LiAgO (space group Cmmm) by RPA@r2SCAN (remark: doubtful: the cell and its end members may not have kept one structure) -> ΔE$_{mix}$ vs. P42/mnm Li$_{2}$O and P42/mnm Ag$_{2}$O -4.611 meV per atom